First-principles data

Compound	Symmetry	Functional	Result
C9H7N3OS	P-1	r2SCAN	r2SCAN band gap before spin-orbit correction 2.37 eV
Mg$_2$Ir$_3$PtSn$_4$	P$\bar{4}$m2	r2SCAN	Sn 5p electron count per atom (filled states) 2.8; Sn 5p-band center vs. E$_F$ (occupied states) -4.17 eV
TiV	P2$_1$/m	r2SCAN	DOS at E$_F$ 1.07 per eV per atom
CsSnBrCl$_2$	I4/mcm	r2SCAN+rVV10 shifted to the HSE06 gap	refractive index perpendicular to the c axis at 589 nm 2.33; refractive index n in the crystallographic c direction at λ = 589 nm 2.74
eta-carbide-type Zr$_3$Zn$_3$O	-	r2SCAN	DOS at E$_F$ 0.60 per eV per atom
BaCu	R-3m	r2SCAN+rVV10	real part of the dielectric function at 633 nm -11; imaginary part of the dielectric constant at a wavelength of 633 nm 8.6
SrCuBi	P63/mmc	r2SCAN+rVV10	C$_{11}$ 118 GPa; C$_{12}$ 37.8 GPa; C$_{13}$ 22.5 GPa; C$_{33}$ 63.5 GPa; C$_{44}$ 29.9 GPa
NbPd$_4$Au$_3$	I4/mmm	r2SCAN	optical reflectivity R at 450 nm 62 %; optical reflectivity R at 550 nm 69 %; optical reflectivity R at 633 nm 68 %; optical reflectivity R at 650 nm 66 %
Cu$_6$GeWS$_8$	P6$_3$mc	r2SCAN+SOC	r2SCAN E$_g$ w/ SOC 1.15 eV
ScC	Pnma	r2SCAN	volume-normalized absorption cross section of a small nanosphere in water (400–700 nm) 12 μm²/μm³; volume-normalized absorption cross section of a small nanosphere in water (700–1350 nm) 8.0 μm²/μm³
GdNiSi$_2$	Cmcm	r2SCAN	bulk modulus K 128 GPa
MgCuSi	Imm2	r2SCAN	DOS at E$_F$ 0.21 per eV per atom
FeSn$_2$F$_{11}$	Ibam	r2SCAN+U	b-axis hole effective mass 4.7 m₀; a-axis hole mass m$_h$,a 12 m₀; m*$_h$,∥c 14 m₀
LaCuZnAs$_2$	P3m1	HSE06	theoretical electronic band gap 0.46 eV
Ti$_2$TaFe$_3$	P4/mmm	r2SCAN	V/N 13.5 Å^3/atom
ErFe₂B₂	I4/mmm, No. 139	r2SCAN	DOS at E$_F$ 0.29 per eV per atom